Computed values

crystal, symmetry, system, method, computed smallest direct gap [eV]
Hf2ZrSSe5, Cm, (001) plane strained biaxially by -1%, rVV10, 1.169